Formula & System & Functional & Remark & Harmonic normal-mode frequency [cm⁻¹] \\
\hline
a-SiO2 (4.1 OH/nm²) & band of the O-H stretch of hydrogen-bonded OH bonded to Si (the higher in wavenumber of 2 such; one mode per cell) at the reacting site before the step O-H* + O-MoCl4* → (O)2MoCl3* + HCl (earlier: MoCl5 binds at O-H and loses Cl as HCl), supercell cross-section 1.5 nm² & PBEsol & such values missed their lab check in r2SCAN+rVV10; one small patch, and a learned potential made the glass & 3513 \\